Computed values

crystal, symmetry, case, method, remark, result
RuO(OH), Pmn21, (110) surface, r²SCAN, perhaps lowered by a distortion, γ_surf 1.1 J/m²
tetragonal cobalt nickel silicide (Co2NiSi), I-4m2, "double counting: fixed, bands: r2scan, kelvin: 600", r²SCAN+DMFT at 600 K with a fixed double counting, -, magnetic-ion contribution to the states at the poorer edge of the DMFT gap (0 if there is no gap or a wide band sets it) 0.00 %